Compound & Symmetry & Method & Volume per atom [Å³ per atom] \\
\hline
Se3Zr2 & #160 & r2SCAN+D4 & 23.5 \\